- GdZnGaGe<sub>2</sub>(0001) slab (P3m1): DFT-PBEsol surface energy σ 0.76 J/m²
- CaSb<sub>2</sub>Te<sub>4</sub> (R-3m): r2SCAN+rVV10 shear modulus of elasticity 20 GPa, Young's modulus of elasticity 50 GPa
- Fe<sub>3</sub>Ni<sub>8</sub>(113) slab (C2/m): DFT-r2SCAN surface energy σ 2.21 J/m²
- Sc2NiS (Cmcm): DFT-r2SCAN D<sub>calc</sub> 4.36 g/cm^3, signed distance to the hull of all other phases (positive above) 25 meV/atom, DOS at the Fermi level 0.80 per eV per atom
- Be<sub>2</sub>SeS (P-4m2): AFQMC on cohesion (with the RPA's size correction) AFQMC cohesive energy 4.31 eV per atom, correlation fraction of the cohesive energy (E<sub>coh</sub>^corr/E<sub>coh</sub>) 28 %
- Ba<sub>3</sub>Ti<sub>3</sub>O<sub>6</sub>(BO<sub>3</sub>)<sub>2</sub> (P31m), nonmagnetic calculation: DFT-r2SCAN compression modulus 120 GPa
- Mn6FeGaN2 (Fm-3m), (100) surface: DFT-r2SCAN surface energy σ 1.32 J/m²
- wurtsalt ZnZrN<sub>2</sub>: DFT-r2SCAN D<sub>calc</sub> 6.24 g/cm^3, signed distance to the hull of all other phases (positive above) -57 meV/atom, atomization energy per atom 5.31 eV per atom
- CuGaSnSe4 (I-4): r2SCAN+rVV10 shear modulus of elasticity 24 GPa, Young's modulus of elasticity 61 GPa
- KNaCl<sub>2</sub> (R-3m): the RPA on the volume (on PBEsol's orbitals) RPA atomic volume 26.22 Å^3/atom
- Rb<sub>2</sub>AsCl<sub>5</sub> (P2<sub>1</sub>/c): DFT-HSE06 computed smallest direct band-gap energy E<sub>g</sub>,dir 4.38 eV
- Pd<sub>4</sub>CuHg<sub>3</sub> (P4/mmm): DFT-r2SCAN net magnetization 0.00 μ_B/atom
- CaTi(BO<sub>3</sub>)<sub>2</sub> (R-3): DFT-HSE06 computed smallest direct band-gap energy E<sub>g</sub>,dir 4.91 eV
- Co2FeGa (Fm-3m): PBEsol+DMFT at 600 K with a fixed double counting DMFT magnetic-ion character of the band-edge states (lesser of the two edge values, 0 if there is no gap or a broad band defines it) 0.00 %, DMFT lasting moment m averaged over the Fe sites 2.60 μ_B
- Sr<sub>4</sub>As<sub>2</sub>O (I4/mmm): DFT-r2SCAN E<sub>f</sub> -1.85 eV per atom
- Ca<sub>5</sub>Al<sub>2</sub>(121) slab (Ibam): DFT-r2SCAN E<sub>vac</sub> − E<sub>F</sub> 2.53 eV
- Cd<sub>4</sub>TeS<sub>3</sub>(010) slab (Pmn2<sub>1</sub>): r2SCAN+rVV10 valence band maximum below the vacuum level 5.84 eV
- Ni<sub>7</sub>O<sub>8</sub> (Fm-3m): r2SCAN+U shear modulus of elasticity 99 GPa, Young's modulus of elasticity 252 GPa
- Rb<sub>2</sub>LiFeF<sub>6</sub> (Fm-3m), double counting: following, bands: pbesol, kelvin: 600: PBEsol+DMFT at 600 K, paramagnetic largest long-lived local moment along one axis in paramagnetic DMFT 4.82 μ_B, maximum root-mean-square z component of the instantaneous local moment in DMFT 4.83 μ_B
- BaPt2Pb2 (P21/m): DFT-r2SCAN net magnetization 0.00 μ_B/atom
- TiMoN2 (P-6m2): DFT-r2SCAN E<sub>f</sub> -1.08 eV per atom
- ErNi3Si (001) surface (I4mm, No. 107), non-spin-polarized: DFT-r2SCAN surface energy σ 1.99 J/m²
- ZrNi4As2 (P42/mnm): DFT-r2SCAN shear modulus of elasticity 72 GPa, Young's modulus of elasticity 192 GPa
- Ba<sub>3</sub>Bi<sub>2</sub>O<sub>8</sub> (R-3m): DFT-r2SCAN D<sub>calc</sub> 6.59 g/cm^3, signed distance to the hull of all other phases (positive above) 99 meV/atom, atomization energy per atom 4.49 eV per atom